Formula; System; Theory; Remark; O 1s binding energy shift in the initial-state approximation, relative to the O mean in the pristine film [eV]; Initial-state oxygen 1s core-electron binding energy minus that of the same atom without the defect [eV]
low-density non-crystalline InGaZnO₄ (mass density 5.24 g/cm³); "O atom (bonded to 1 In, 1 Ga and 1 Zn; 3.72 Å from the defect) at interstitial H (charge +1; as a hydroxyl; nearest metals Zn at 2.5 Å, In at 2.7 Å, Ga at 3.2 Å, Ga at 3.4 Å and Zn at 3.5 Å)"; r2SCAN meta-GGA; "not checked against measurements; a learned potential made the glass; without the cell's charged background, about 0.2 eV higher per unit of positive charge; with the core hole its sign may differ"; 0.12; 0.18